Compound	Space group	Case	Theory	Remark	Highest zone-center phonon [cm-1]
Sr2TiNbO6	P4/mmm	-	MACE-MPA-0 (machine-learned potential)	without LO-TO splitting	643
magnesium bromide	-	two-dimensional crystal	DFT (LDA)	without LO-TO splitting	356